Formula & Symmetry & System & Functional & Remark & Result \\
\hline
3C-silicon carbide & No. 216 & Ru incorporated on the Si sublattice, 3C polytype, charge +1, spin 1/2, about D2d symmetry, nucleus: Si with 4 C at 1.88 to 1.92 Å, 3.11 Å from the atom with the most spin, mean of 4 alike & HSE06 & - & local spin population from Voronoi analysis 0.021 electrons; s-projected spin magnetization within the atom's PAW sphere 0.004 electrons; N$_p$↑ − N$_p$↓ in the atom's PAW sphere 0.013 electrons; d-projected spin magnetization within the atom's PAW sphere 0.002 electrons \\
C-type yttrium(III) oxide & - & pair made of the O self-interstitial and the O self-interstitial, charge -1, spin 1/2, about C1 symmetry, nucleus: Y with 7 O at 2.22 to 2.47 Å, 2.31 Å from the atom with the most spin & HSE06 & this charge is never the stable one & local spin population from Voronoi analysis 0.009 electrons; s-projected spin magnetization within the atom's PAW sphere 0.001 electrons; N$_p$↑ − N$_p$↓ in the atom's PAW sphere 0.009 electrons; d-projected spin magnetization within the atom's PAW sphere 0.010 electrons; f component of the site's PAW-sphere spin magnetisation 0.003 electrons \\
wurtzite AlN & P63mc & Ti on Al's site, charge -1, spin 1, about C3v symmetry, nucleus: Al with 4 N at 1.85 to 1.92 Å, 2.93 Å from the atom with the most spin, mean of 3 alike & HSE06 & - & local spin population from Voronoi analysis 0.019 electrons; s-projected spin magnetization within the atom's PAW sphere 0.002 electrons; N$_p$↑ − N$_p$↓ in the atom's PAW sphere 0.001 electrons; d-projected spin magnetization within the atom's PAW sphere 0.004 electrons \\
MgO & Fm-3m & B on Mg's site next to Ti on Mg's site, charge -1, spin 1, about Cs symmetry, nucleus: Ti with 6 O at 2.08 to 2.28 Å and 1 B at 2.17 Å, part of the defect and with the most spin & PBEsol on HSE06 geometries & - & local spin population from Voronoi analysis 1.127 electrons \\
monoclinic zirconium oxide & - & pair made of Ga incorporated on the Zr sublattice and Ge incorporated on the Zr sublattice, charge 0, spin 1/2, about C1 symmetry, nucleus: Zr with 7 O at 2.02 to 2.37 Å, 2.37 Å from the atom with the most spin & PBEsol on HSE06 geometries & a lower, rearranged state exists & local spin population from Voronoi analysis 0.003 electrons \\
monoclinic HfO2 & P21/c & interstitial Ag, charge 0, spin 1/2, about C1 symmetry, nucleus: Hf with 7 O at 2.09 to 2.32 Å and 1 Ag at 2.57 Å, 2.57 Å from the atom with the most spin & r2SCAN on HSE06 geometries & this charge is never the stable one & local spin population from Voronoi analysis 0.133 electrons \\
zircon (ZrSiO$_4$) & - & pair made of F incorporated on the O sublattice and Y incorporated on the Zr sublattice, charge +1, spin 1/2, about C1 symmetry, nucleus: Si with 4 O at 1.62 to 1.66 Å, 3.03 Å from the atom with the most spin & HSE06 & - & local spin population from Voronoi analysis -0.004 electrons; s-projected spin magnetization within the atom's PAW sphere -0.001 electrons; N$_p$↑ − N$_p$↓ in the atom's PAW sphere -0.003 electrons \\
diamond cubic silicon & No. 227 & pair made of Pt at a substitutional site and Se at a substitutional site, charge +1, spin 1/2, about C1 symmetry, nucleus: Si with 4 Si at 2.35 to 2.38 Å, 3.85 Å from the atom with the most spin & HSE06 & sensitive to the k-mesh & local spin population from Voronoi analysis 0.037 electrons; s-projected spin magnetization within the atom's PAW sphere 0.004 electrons; N$_p$↑ − N$_p$↓ in the atom's PAW sphere 0.012 electrons; d-projected spin magnetization within the atom's PAW sphere 0.001 electrons \\
wurtzite gallium(III) nitride & No. 186 & pair made of Al incorporated on the Ga sublattice and Cd incorporated on the Ga sublattice, charge 0, spin 1/2, about Cs symmetry, nucleus: Cd with 4 N at 2.14 to 2.26 Å, part of the defect, 2.26 Å from the atom with the most spin & DD-PBE0 on HSE06 geometries & - & local spin population from Voronoi analysis 0.042 electrons \\
zinc-blende gallium(III) arsenide & No. 216 & pair made of O incorporated on the As sublattice and Te incorporated on the As sublattice, charge +1, spin 1/2, about C1 symmetry, nucleus: Ga with 4 As at 2.45 Å, 4.05 Å from the atom with the most spin, the higher in isotropic coupling's size of 2 such & DD-PBE0 on HSE06 geometries & this charge is never the stable one & local spin population from Voronoi analysis 0.023 electrons \\
β-gallia & No. 12 & pair made of F incorporated on the O sublattice and Li incorporated on the Ga sublattice, charge +1, spin 1, on the Ga site with 4 O at a mean 1.84 Å and the O site with 3 Ga at a mean 1.91 Å, about Cs symmetry, nucleus: F with 1 Li at 1.88 Å and 2 Ga at 2.04 Å, part of the defect, 3.02 Å from the atom with the most spin & r2SCAN on HSE06 geometries & - & local spin population from Voronoi analysis 0.002 electrons \\
rutile SnO2 & P42/mnm & Zn on Sn's site next to interstitial H, charge 0, spin 1/2, about C1 symmetry, nucleus: Sn with 6 O at 2.05 to 2.08 Å, 4.8 Å from the atom with the most spin & HSE06 & - & local spin population from Voronoi analysis 0.000 electrons \\
alpha-quartz silicon dioxide & - & pair made of Mg incorporated on the Si sublattice and a Na interstitial defect, charge 0, spin 1/2, about C1 symmetry, nucleus: Si with 4 O at 1.60 to 1.62 Å, 3.47 Å from the atom with the most spin & DD-PBE0 on HSE06 geometries & - & local spin population from Voronoi analysis 0.001 electrons \\
hexagonal lanthanum(III) oxide & - & Co incorporated on the La sublattice, charge -1, spin 3/2, about C3v symmetry, nucleus: La with 7 O at 2.33 to 2.81 Å, 3.3 Å from the atom with the most spin, mean of 3 alike & PBEsol on HSE06 geometries & - & local spin population from Voronoi analysis 0.000 electrons \\
tetragonal strontium titanium oxide & - & Pd incorporated on the Ti sublattice, charge -1, spin 1/2, about C1 symmetry, nucleus: Pd with 6 O at 1.99 to 2.13 Å, part of the defect and with the most spin & PBEsol on HSE06 geometries & some of the distortion may be the host's own & local spin population from Voronoi analysis 0.544 electrons \\
alpha-aluminium oxide & No. 167 & Ru interstitial defect, charge +3, spin 1/2, about C1 symmetry, nucleus: Ru with 6 O at 1.93 to 2.07 Å and 1 Al at 2.26 Å, part of the defect and with the most spin & HSE06 & - & local spin population from Voronoi analysis 0.809 electrons; s-projected spin magnetization within the atom's PAW sphere 0.003 electrons; N$_p$↑ − N$_p$↓ in the atom's PAW sphere 0.003 electrons; d-projected spin magnetization within the atom's PAW sphere 0.783 electrons; f component of the site's PAW-sphere spin magnetisation 0.001 electrons \\
IGZO (InGaZnO$_4$) & No. 10 & W incorporated on the In sublattice, Ga and Zn ordered in rows, charge +2, spin 1/2, on the In site with 6 O at a mean 2.19 Å, about Ci symmetry, nucleus: W with 6 O at 1.92 to 2.04 Å, part of the defect and with the most spin & PBEsol on HSE06 geometries & sensitive to the k-mesh & local spin population from Voronoi analysis 0.648 electrons \\
carbon (C) & No. 227 & Hg at a substitutional site, charge 0, spin 1, about C2v symmetry, nucleus: C with 4 C at 1.50 to 1.57 Å, 1.5 Å from the atom with the most spin, mean of 2 alike & r2SCAN on HSE06 geometries & - & local spin population from Voronoi analysis 0.005 electrons \\
β-silicon nitride & - & pair made of B incorporated on the Si sublattice and a Si-on-N antisite defect, charge +1, spin 1/2, on the N site with 3 Si at a mean 1.73 Å, about C1 symmetry, nucleus: Si with 3 N at 1.71 to 1.72 Å and 1 Si at 2.21 Å, 2.21 Å from the atom with the most spin & DD-PBE0 on HSE06 geometries & - & local spin population from Voronoi analysis 0.030 electrons \\
zinc-blende Si$_{0.5}$Ge$_{0.5}$ & - & Zn incorporated on the Si sublattice, an ordered alloy, charge 0, spin 1, about C3v symmetry, nucleus: Ge with 4 Si at 2.40 to 2.41 Å, 3.91 Å from the atom with the most spin, mean of 6 alike & DD-PBE0 on HSE06 geometries & probably depends on the cell's size & local spin population from Voronoi analysis 0.026 electrons \\
hafnon (hafnium orthosilicate) & - & pair made of La incorporated on the Hf sublattice and an O vacancy defect, charge -2, spin 1/2, about Cs symmetry, nucleus: Si with 3 O at 1.70 to 1.72 Å, 2.99 Å from the atom with the most spin & HSE06 & - & local spin population from Voronoi analysis 0.135 electrons; s-projected spin magnetization within the atom's PAW sphere 0.009 electrons; N$_p$↑ − N$_p$↓ in the atom's PAW sphere 0.012 electrons; d-projected spin magnetization within the atom's PAW sphere 0.014 electrons \\
ordered Hf$_{0.5}$Zr$_{0.5}$O$_2$ & No. 7 & pair made of Sr incorporated on the Hf sublattice and W incorporated on the Hf sublattice, polar orthorhombic phase, Hf and Zr in alternate (001) planes, charge -2, spin 1, about C1 symmetry, nucleus: Hf with 7 O at 2.04 to 2.25 Å, 3.49 Å from the atom with the most spin & r2SCAN on HSE06 geometries & - & local spin population from Voronoi analysis 0.004 electrons \\
zinc-blende gallium(III) phosphide & - & pair made of Mg incorporated on the Ga sublattice and a P vacancy defect, charge +1, spin 1/2, about C3v symmetry, nucleus: P with 4 Ga at 2.36 to 2.37 Å, 5.78 Å from the atom with the most spin, mean of 3 alike & PBEsol on HSE06 geometries & this charge is never the stable one & local spin population from Voronoi analysis 0.008 electrons \\
anatase (titania) & - & Cr incorporated on the Ti sublattice, charge +2, spin 1, about Cs symmetry, nucleus: Ti with 6 O at 1.86 to 2.02 Å, 3.0 Å from the atom with the most spin, mean of 2 alike & DD-PBE0 on HSE06 geometries & a lower, rearranged state exists; the ground state is unsure & local spin population from Voronoi analysis 0.007 electrons \\